Calculated properties

| compound | space group | system | theory | remark | result |
|---|---|---|---|---|---|
| dissociation of adsorbed TaCl into adsorbed Ta and Cl on Al-terminated Al3Ta(110) | - | - | rev-vdW-DF2 | this method missed its lab check | activation energy from the adsorbed reactant 0.92 eV |
| diamond cubic Si | Fd-3m | Ge on Si's site next to interstitial H, net spin 0 μB at charge +1 and 1 μB at charge 0 | HISS | one charge is never the lowest (negative U); such values missed their lab check | relaxation energy in charge state +1, from the equilibrium geometry of charge state 0 0.06 eV; Huang-Rhys parameter for charge state +1, from the relaxed geometry of charge state 0 2.2; effective vibrational energy ħΩ of the charge +1 state along the +1/0 configuration coordinate 28 meV; relaxation energy in charge state 0, from the equilibrium geometry of charge state +1 0.05 eV; Huang-Rhys parameter for charge state 0, from the relaxed geometry of charge state +1 2.1; effective vibrational energy ħΩ of the charge 0 state along the +1/0 configuration coordinate 23 meV |
| gas-phase electron-impact dissociative ionization Ru(CO)2(PH3) + e⁻ → CO⁺ + Ru(CO)(PH3) + 2e⁻ | - | - | CCSD(T)//ωB97X-D3(BJ) | not checked against measurements; a ground state's spin is unsure | thermodynamic threshold energy at 0 K 16.05 eV |
| Al2La | Fd-3m, no. 227 | La interstitial (La_i), lowest-energy non-dumbbell interstitial found, in an open site | PBEsol + dilute-defect thermodynamics with r2SCAN vibrations | not checked against measurements | base-10 logarithm of the equilibrium number of defects per lattice site at 400 °C in the stoichiometric compound -40.0; base-10 logarithm of the equilibrium number of defects per lattice site at 400 °C in off-stoichiometric material with 0.2 at.% excess aluminum -45.7; base-10 logarithm of the equilibrium number of defects per lattice site at 400 °C in off-stoichiometric material with 0.2 at.% excess lanthanum -33.2 |
| gaseous Mo(NtBu)Cl2⁻ | - | doublet, anion of: (tert-butylimido)dichloromolybdenum | ωB97M-V//ωB97X-D3(BJ) | a ground state's spin is unsure | ΔE_elec (quartet − doublet) 0.07 eV |
| reaction 3 Al(CH3)3(g) + 1/2 [ScBr3]2(g) → Al3Sc(s) + 3 C2H6(g) + 3 CH3Br(g) | - | - | rev-vdW-DF2 | this method missed its lab check, putting depositions too far uphill | ΔE_elec of reaction 1.81 eV; reaction free energy ΔG(T = 200 °C, pi = 1 bar for each gas) 1.60 eV; reaction free energy ΔG(T = 300 °C, pi = 1 bar for each gas) 1.51 eV; reaction free energy ΔG(T = 400 °C, pi = 1 bar for each gas) 1.43 eV |
| wurtzite ZnO with indium substituted on 12.5% of cation sites and a compensating cation-vacancy concentration of 6.25% of cation sites | - | stress-free, Zn39In6O48 SQS supercell, one configuration, monodomain | DFT (PBEsol) | not checked against measurements; the gap is narrow, which makes responses unsure | piezoelectric stress coefficient e33 1.37 C/m2; piezoelectric stress coefficient e31 -0.43 C/m2; piezoelectric stress coefficient e15 -0.38 C/m2; piezoelectric stress constant e31,f of a clamped thin film -1.19 C/m2 |
| LiSr2Ge3 | Fddd, no. 70 | r2SCAN-relaxed structure, a < b < c | LAK | its Fermi surface is small, so slight doping could change this greatly | Sharvin conductance per unit area through the (111) plane 0.0420 ×10¹⁵ S/m² |
| gas-phase dissociative ionization e⁻ + Ta(NtBu)(NEt2) → Ta(NtBu)⁺ + NEt2 + 2 e⁻ | - | - | PBE0-D3(BJ)//ωB97X-D3(BJ) | not checked against measurements; a ground state's spin is unsure | thermodynamic threshold energy at 0 K 10.44 eV |
| MoF6/a-SiO2 (2.1 OSiMe3 nm⁻², 2.1 OH nm⁻²) | - | 0.69 intact molecules per nm² | HSE06-D3//r2SCAN+rVV10 | not checked against measurements; distant slab atoms move, so it may depend on the cell's size; one small patch, and a learned potential made the glass; the surface is metastable, as it has a lower form; at best metastable, as a reacted form is lower in r2SCAN+rVV10 | adsorption energy (negative if bound) -0.43 eV |
| bare (110)-oriented tungsten surface | - | C atom (in CO; bonded to O, and to 3 W of the surface) of the adsorbed product of the step Mo(CO)6 → Mo(CO)5* + CO*, surface coverage 0.88 nm⁻² | PBEsol ΔSCF on r2SCAN+rVV10 geometries | not checked against measurements; the product may have lower forms | C 1s core-level shift (work function of the adsorbate-free surface added) with respect to C bound to O and Mo in gaseous molybdenum hexacarbonyl -3.62 eV |
| gas-phase reaction TeCl2 + NH3 → TeCl(NH2) + HCl | - | - | ωB97M-V//PBE0-D3(BJ) | not checked against measurements; the saddle lies below the separated products; the barrier from the reactants' complex may be much higher | enthalpy of activation, ΔH‡, at T = 298 K for a single step, with separated reactants as the zero of enthalpy 19.1 kJ mol⁻¹; single-step activation free energy from separated reactants at 298 K and 1 bar 64 kJ mol⁻¹; single-step activation free energy from separated reactants at 500 K and 1 bar 96 kJ mol⁻¹; single-step activation free energy from separated reactants at 700 K and 1 bar 128 kJ mol⁻¹ |
| pristine wurtzite ZnO(10-10) | - | etch step CHF3(g) → CHF2 (on 1 O) + F (on 2 Zn) (CHF3 breaking its C-F bond), in-plane cell area of 1.34 nm² | r2SCAN+rVV10 | not checked against measurements; a lower path may exist | barrier height ΔE‡ above the adsorbed pre-reaction complex 2.11 eV; relative TS energy (separated reactants = 0) 1.49 eV; reverse barrier height 2.65 eV; Ea,overall (largest value of later-state energy minus earlier-state energy) 2.11 eV |
| clean m-HfO2(-111) | - | surface O atom (bonded to 2 Hf, and to Si of the adsorbate; 0.1 Å above the adsorbate-free surface's top heavy atom) beside reacted Si2H6 (split into SiH3 (on O) and SiH3 (on Hf)), surface coverage 0.76 nm⁻² | r2SCAN ΔSCF on r2SCAN+rVV10 geometries | its lab check passed, but had no case like this; other products may be lower | EB(O 1s) (adsorbate-free surface E_vac = 0, calibrated to one experimental line) 536.64 eV; binding energy offset of the oxygen 1s photoemission peak from the substrate's own peak 1.16 eV; initial-state O 1s chemical shift referenced to the substrate signal 0.42 eV; final-state relaxation term in BE(O 1s) − BE(substrate O 1s) 0.74 eV |
| formation of Rh(PF3)2* and CH3C(CH2)CH3* from Rh(CH3C(CH2)CH3)(PF3)2* on RhAl(110) terminated by both Al and Rh atoms | - | - | harmonic transition-state theory on r2SCAN+rVV10//rev-vdW-DF2 | the same calculation in rev-vdW-DF2 missed its lab check on barriers; no saddle was found on the path | log10(k_rev/s⁻¹) at 300 °C, per site at unit coverages 9.1 |
| C2H5SH adsorbed on bare Cu(100) | - | 0.99 intact molecules per nm² | vdW-DF2 | - | min. d(S–Cu), adsorbate S to surface Cu 2.49 Å |
| low-density a-InGaZnO4 model with ρ = 5.53 g·cm⁻³ | - | In atom (bonded to 6 O; to 5 O without the defect; 2.69 Å from the defect) at interstitial H (charge -1; as a hydroxyl; nearest metals In at 2.5 Å, In at 2.7 Å, Ga at 2.9 Å, In at 3.0 Å and Ga at 3.0 Å) | DFT (r2SCAN) | not checked against measurements; a learned potential made the glass; it may ionize in a larger cell; metals trap two of the electrons, and in HSE06 such forms are almost never as stable as charge +1; without the cell's charged background, about 0.2 eV higher per unit of positive charge; with the core hole its sign may differ | initial-state In 1s core-level shift (CLS) from the mean In binding energy in the defect-free film -0.46 eV; ΔEB(In 1s, initial state) with respect to the same site in the defect-free cell -0.57 eV |
| interstitially incorporated O2 molecule in amorphous gallium-zinc oxide (Ga:Zn molar ratio of 1:2) | - | cavity-adjacent position occupied in the 0 charge state by spin-triplet O2, both O atoms uncoordinated by metal | DFT (r2SCAN) | a learned potential made the glass; not checked against measurements, and a related check on crystals missed; one site in one model | effective U of the defect -0.11 eV |
| ordered Hf0.5Zr0.5O2 | Pc, no. 7 | H–O defect pair (H_i–O_i), polar orthorhombic phase, Hf and Zr in alternate (001) planes, charge -1, at a 3-fold site of O, C1 symmetry, local vibrational mode: the highest of 3 found about its light atoms, mainly a stretch of O-H | DFT (r2SCAN) | further local modes may be missing; rough, as the stretch pulls hard on its neighbours | harmonic vibrational frequency 3271 cm-1; wavenumber ν̃ in the harmonic approximation for ²H on the defect's H site 2380 cm-1; harmonic wavenumber after ¹⁶O → ¹⁸O isotopic substitution of the defect's oxygen 3261 cm-1 |
| bare (110)-oriented molybdenum surface | - | O atom (bonded to C and Hf) of intact adsorbed Hf(OMe)4, surface coverage 0.89 nm⁻² | PBEsol ΔSCF on r2SCAN+rVV10 geometries | its lab check passed, but had no case like this; the hole is probably overscreened in this small cell | O 1s BE (vs. EF, one-point calibration to experiment) 531.62 eV |
| gas-phase dissociative electron attachment e⁻ + IrCp(NCMe) → Ir(NCMe) + Cp⁻ | - | NCMe: acetonitrile | PBE0-D3(BJ)//ωB97X-D3(BJ) | not checked against measurements | thermodynamic threshold energy at 0 K 1.76 eV |
| an isolated pair of neutral Ne and Sn atoms | - | lowest electronic state found, head-on collision, by centre-of-mass energy | scalar-relativistic LDA | not checked against measurements | distance of closest approach at 1 eV 1.962 Å; distance of closest approach at 3 eV 1.727 Å; distance of closest approach at 10 eV 1.460 Å; distance of closest approach at 30 eV 1.223 Å; distance of closest approach at 100 eV 0.969 Å; distance of closest approach at 300 eV 0.722 Å |
| NbSi2 | P6222 | randomly placed Nb vacancies, 5.8 per 100 lattice sites, or 17% of the Nb sites | DFT (PBEsol) | - | ρ_calc 5.19 g/cm3; volume dilatation referred to a perfect lattice of as many sites (uncertain by no less than 0.5 percentage points) -1.9 % |
| gallium zinc oxide (amorphous, 5 Ga per 1 Zn) | - | Ga atom (bonded to 4 O; 3.23 Å from the defect) at an O vacancy holding one H (charge -1; as H on metal; the missing O was bonded to 2 Ga and 1 Zn; nearest metals Ga at 1.2 Å, Ga at 1.8 Å, Zn at 2.5 Å, Ga at 3.3 Å and Ga at 3.3 Å) | HSE06 on r2SCAN geometries | such values missed their lab check; a learned potential made the glass; metals trap two of the electrons, and in HSE06 such forms are almost never as stable as charge +1; the sign means little, as η is near 1 | ⁷¹Ga quadrupole coupling constant (C_Q) 12.0 MHz |